orthorhombic Pt3 Ta2 V1 in Pmma by r2SCAN → quadrupole coupling size (V) 2.21 MHz, highest NQR line (V) 0.432 MHz
YRh4ZnGa2 in P4/mmm by r2SCAN → quadrupole coupling size (Zn) 0.675 MHz, highest NQR line (Zn) 0.203 MHz
hexagonal Ni1 Sb2 Y6 in P-62m by r²SCAN+rVV10 → quadrupole coupling size (Sb) 53.4 MHz, highest NQR line (Sb) 16.0 MHz
orthorhombic Ag2 Rb1 Ta1 Te4 in Ama2 by r²SCAN+rVV10 → quadrupole coupling size (Ta) 317 MHz, highest NQR line (Ta) 64.0 MHz
C19H11Cl2CuN3OS2 in P-1 by r²SCAN+rVV10 → quadrupole coupling size (O) 8.96 MHz, highest NQR line (O) 2.62 MHz
Pd4Cu3Bi in P4/mmm by r2SCAN → quadrupole coupling size (Bi) 168 MHz, highest NQR line (Bi) 28.0 MHz
hexagonal Hf2 Zn6 Zr1 in P6/mmm by r2SCAN → quadrupole coupling size (Zr) 50.9 MHz, highest NQR line (Zr) 15.3 MHz, field gradient Vzz (Zn) 5.30 ×10²¹ V/m², field gradient's asymmetry (Zn) 0.06, quadrupole coupling size (Zn) 15.6 MHz, highest NQR line (Zn) 4.69 MHz
tetragonal As2 Ba4 P1 in I-42d by r²SCAN+rVV10 → quadrupole coupling size (As) 14.9 MHz, highest NQR line (As) 7.49 MHz, field gradient Vzz (P) 0.81 ×10²¹ V/m², field gradient's asymmetry (P) 0.00
NH3SO3 in Pbca by r²SCAN+rVV10 → quadrupole coupling size (S) 12.6 MHz, highest NQR line (S) 6.32 MHz
Cs3Bi2ScS6 in C2/m by r²SCAN+rVV10 → quadrupole coupling size (Sc) 4.79 MHz, highest NQR line (Sc) 1.02 MHz
cubic Al5 In3 O12 in Ia-3d by r2SCAN → quadrupole coupling size (O) 0.318 MHz, highest NQR line (O) 0.086 MHz
trigonal Al1 Na3 O8 V2 in P-3m1 by r2SCAN → quadrupole coupling size (V) 5.92 MHz, highest NQR line (V) 1.27 MHz
Na2CeVF8 in P2/m by r²SCAN+U → quadrupole coupling size (V) 11.3 MHz, highest NQR line (V) 2.37 MHz
Ba2SrIn2 in P-3m1 by r2SCAN → quadrupole coupling size (Sr) 46.2 MHz, highest NQR line (Sr) 7.70 MHz, field gradient's asymmetry (In) 0.00
orthorhombic Al1 Fr2 Na1 Sb2 in Ibam by r²SCAN+rVV10 → quadrupole coupling size (Sb) 178 MHz, highest NQR line (Sb) 52.3 MHz
CaMg4Si3 in P4/mmm by r2SCAN → quadrupole coupling size (Mg) 0.625 MHz, highest NQR line (Mg) 0.176 MHz
tetragonal As2 F12 Sr1 in I-42d by r2SCAN → quadrupole coupling size (As) 44.9 MHz, highest NQR line (As) 22.5 MHz
GdRuO4 in C2/c by r2SCAN → quadrupole coupling size (Ru) 42.7 MHz, highest NQR line (Ru) 11.8 MHz
orthorhombic Al2 Au7 Cu2 in Immm by r2SCAN → quadrupole coupling size (Al) 5.67 MHz, highest NQR line (Al) 1.56 MHz
K3Mn2Cl2F5 in I4/mmm by r²SCAN+U → quadrupole coupling size (Cl) 10.0 MHz, highest NQR line (Cl) 5.00 MHz
triclinic C16H10BrNO4 in P-1 by r²SCAN+rVV10 → quadrupole coupling size (Br) 576 MHz, highest NQR line (Br) 288 MHz
triclinic Ag2 As1 In1 Se4 in P1 by r²SCAN+rVV10 → quadrupole coupling size (As) 77.4 MHz, highest NQR line (As) 39.0 MHz
trigonal F6 K1 Rb1 Zr1 in P-31c by r2SCAN → quadrupole coupling size (K) 2.60 MHz, highest NQR line (K) 1.30 MHz, field gradient Vzz (Zr) 3.76 ×10²¹ V/m², field gradient's asymmetry (Zr) 0.00, quadrupole coupling size (Zr) 16.0 MHz, highest NQR line (Zr) 4.80 MHz
monoclinic Au8 Mg2 Sc1 in C2/m by r2SCAN → quadrupole coupling size (Mg) 2.36 MHz, highest NQR line (Mg) 0.698 MHz
tetragonal Cr2 Ir3 Zn1 in P4/mmm by r2SCAN → quadrupole coupling size (Zn) 3.46 MHz, highest NQR line (Zn) 1.04 MHz
trigonal Ac1 O6 Sb1 Zr1 in P-31c by r2SCAN → quadrupole coupling size (O) 4.27 MHz, highest NQR line (O) 1.27 MHz
monoclinic Hf2 In5 Ni2 Zr2 in P2/m by r2SCAN → quadrupole coupling size (Zr) 24.4 MHz, highest NQR line (Zr) 6.57 MHz, field gradient Vzz (Ni) -4.48 ×10²¹ V/m², field gradient's asymmetry (Ni) 0.42, quadrupole coupling size (Ni) 17.5 MHz, highest NQR line (Ni) 9.02 MHz
orthorhombic Al1 Cu2 Se2 Te1 in Cmc21 by r2SCAN → quadrupole coupling size (Al) 4.21 MHz, highest NQR line (Al) 1.17 MHz, field gradient Vzz (Te) -14.4 ×10²¹ V/m², field gradient's asymmetry (Te) 0.76, field gradient Vzz (Se) 6.54 ×10²¹ V/m², field gradient's asymmetry (Se) 0.59
tetragonal B2 Ir2 Mg1 in I4/mmm by r2SCAN → quadrupole coupling size (B) 0.727 MHz, highest NQR line (B) 0.364 MHz
Sc2GaSi2 in P4/mbm by r2SCAN → quadrupole coupling size (Ga) 10.7 MHz, highest NQR line (Ga) 5.37 MHz, field gradient Vzz (Si) -3.40 ×10²¹ V/m², field gradient's asymmetry (Si) 0.26
MnTiO3 in C2/m by r²SCAN+U → quadrupole coupling size (Ti) 19.8 MHz, highest NQR line (Ti) 4.10 MHz
tetragonal Nb1 Ru2 Zr3 in P4/mmm by r2SCAN → quadrupole coupling size (Ru) 15.6 MHz, highest NQR line (Ru) 4.68 MHz